First-principles data

lithium hexafluororhodate(IV) [P42/mnm, No. 136] was studied in r²SCAN, where its hole effective mass in the ab plane equals 5.1 m_e.
Bi2Fe2Al2O9 [Pbam, No. 55] was studied in r2SCAN+U, where its c-axis hole mass m_h,c equals 1.4 m_e, its m_h* (∥ a) equals 7.0 m_e and its hole effective mass along [010] equals 24 m_e.
Na4Mn2(P2O7)F6 [P2/c, No. 13] was studied in r2SCAN+U, where its hole effective mass along [010] equals 20 m_e and its m_h* (∥ a) equals 24 m_e.
Within r²SCAN, Na7O2At3 [I4/mmm, No. 139] is found to have a hole effective mass in the ab plane of 4.6 m_e and a c-axis hole mass m_h,c of 16 m_e.
Within r2SCAN+U+rVV10, InTiI4 [C2/m, No. 12] is found to have an effective mass of holes at 6° to the c-axis of 0.20 m_e, a hole effective mass along [010] of 0.79 m_e and a hole effective mass at 6° from the a* axis of 2.2 m_e.
NaBa2AcTe4 [P2/m, No. 10] was studied in r2SCAN+rVV10, where its hole mass 3° off [101] equals 0.71 m_e, its hole effective mass along [010] equals 1.3 m_e and its hole mass 2° off [10−1] equals 1.9 m_e.
Within r²SCAN, BeAl2S4 [I-42m] is found to have a hole effective mass in the ab plane of 2.1 m_e and a c-axis hole mass m_h,c of 2.5 m_e.
Cs3U2O6(PO4) [C2/c] was studied in r²SCAN, where its effective mass of holes at 5° to the c-axis equals 19 m_e, its hole effective mass along [010] equals 26 m_e and its hole effective mass at 5° from the a* axis equals 36 m_e.
Ta2Ir2AlSb [I-42d] was studied in r²SCAN, where its hole effective mass in the ab plane equals 0.52 m_e and its c-axis hole mass m_h,c equals 1.6 m_e.
Nb2Ir2InBi [I-42d, No. 122] was studied in r²SCAN, where its hole effective mass in the ab plane equals 0.36 m_e and its c-axis hole mass m_h,c equals 1.1 m_e.
Within r2SCAN+rVV10, Li2TiCl6 [R-3, No. 148] is found to have a hole effective mass in the ab plane of 4.4 m_e and a c-axis hole mass m_h,c of 0.71 m_e.
Within r2SCAN+rVV10, C26H32N10NiS2 [P-1, No. 2] is found to have a hole mass 11° off [1−1−1] of 46 m_e.
Within r2SCAN+U, SrWF6 [R-3] is found to have a hole effective mass in the ab plane of 22 m_e and a c-axis hole mass m_h,c of 12 m_e.
Within r2SCAN+rVV10, SrGe2Br6 [P21/c] is found to have a m_h at 12° to [100] of 0.92 m_e, a hole effective mass along [010] of 1.3 m_e and an effective mass of holes at 12° to the ab-plane normal of 1.4 m_e.
Within r2SCAN+rVV10, C16H18NPS2 [P-1, No. 2] is found to have a m_h at 12° to [100] of 5.1 m_e, an effective mass of holes at 15° to the ab-plane normal of 14 m_e and an effective mass of holes at 9° to the ac-plane normal of 27 m_e.
LiCO2Br [Pmmn] was studied in r2SCAN+rVV10, where its hole effective mass along [010] equals 2.1 m_e and its m_h* (∥ a) equals 4.0 m_e.
Within r²SCAN, PmSmTb2N4 [P2/m, No. 10] is found to have a hole effective mass along [010] of 0.48 m_e, a hole effective mass at 17° from the a* axis of 0.49 m_e and an effective mass of holes at 17° to the c-axis of 0.50 m_e.
barium magnesium orthosilicate [P63, No. 173] was studied in r²SCAN, where its c-axis hole mass m_h,c equals 6.3 m_e.
Na2In2SeS3 [C2, No. 5] was studied in r2SCAN+rVV10, where its hole effective mass at 6° from the a* axis equals 0.50 m_e, its hole effective mass along [010] equals 1.4 m_e and its effective mass of holes at 6° to the c-axis equals 1.4 m_e.
Within r²SCAN, ordered Ba0.75Sr0.25O [Cmmm, No. 65] is found to have a m_h* (∥ a) of 0.72 m_e, a c-axis hole mass m_h,c of 0.74 m_e and a hole effective mass along [010] of 8.2 m_e.
Within r²SCAN, Ba2CrHO3 [Immm, No. 71] is found to have a hole effective mass along [010] of 3.2 m_e, a m_h* (∥ a) of 3.9 m_e and a c-axis hole mass m_h,c of 11 m_e.
CdSb2 [Pna21, No. 33] was studied in r2SCAN+rVV10, where its m_h* (∥ a) equals 0.39 m_e, its c-axis hole mass m_h,c equals 0.50 m_e and its hole effective mass along [010] equals 0.82 m_e.
CeRhSe3 [Pnma, No. 62] was studied in r²SCAN, where its hole effective mass along [010] equals 0.42 m_e, its m_h* (∥ a) equals 1.1 m_e and its c-axis hole mass m_h,c equals 1.3 m_e.
Within r2SCAN+U, SmUO4 [R-3m] is found to have a hole effective mass in the ab plane of 3.5 m_e.
Cs3TmF6 [P-1, No. 2] was studied in r²SCAN, where its hole mass 21° off [11−1] equals 5.2 m_e, its hole mass 17° off [1−1−1] equals 11 m_e and its hole mass 23° off [1−11] equals 21 m_e.
Within r2SCAN+U, NiNb2O6 [P321] is found to have a hole effective mass in the ab plane of 5.5 m_e and a c-axis hole mass m_h,c of 4.1 m_e.
Ba2Cd(HPO4)2(H2PO4)2 [P21/c] was studied in r²SCAN, where its m_h at 3° to [100] equals 2.9 m_e, its effective mass of holes at 3° to the ab-plane normal equals 26 m_e and its hole effective mass along [010] equals 44 m_e.
Within r2SCAN+rVV10, NaZn(OH)3·3H2O [P-1] is found to have a m_h at 21° to [100] of 2.7 m_e and a hole mass 3° off [1−10] of 6.0 m_e.
K2Tl3NpS6 [C2/m, No. 12] was studied in r2SCAN+rVV10, where its effective mass of holes at 3° to the ab-plane normal equals 0.89 m_e, its hole effective mass along [010] equals 1.9 m_e and its m_h at 3° to [100] equals 4.3 m_e.
Within r2SCAN+rVV10, ZrBrCl2 [Amm2] is found to have a m_h* (∥ a) of 0.081 m_e.
CuC32N8Cl16 [C2/m, No. 12] was studied in r2SCAN+rVV10, where its m_h* (∥ a) equals 2.8 m_e, its hole effective mass along [010] equals 3.6 m_e and its effective hole mass along the ab-plane normal equals 11 m_e.
Tl2GeCl4F2 [C2/m, No. 12] was studied in r2SCAN+rVV10, where its hole mass 11° off [10−1] equals 0.72 m_e, its hole effective mass along [010] equals 1.7 m_e and its hole mass 26° off [101] equals 3.9 m_e.